DFT results

DFT (PBE) run on GaAlN2 [Cm], -1.2% biaxial strain in the (100) plane finished: largest N–ligand distance in the first coordination shell = 1.968 Å, lattice strain Δd/d0 of the (100) planes = 0.580 %
DFT (PBE) run on orthorhombic Al₃PN₂ [Cmc2₁, no. 36], -4.5% [001] uniaxial strain finished: largest N–ligand distance in the first coordination shell = 1.961 Å, avg. transverse strain εT = 1.085 %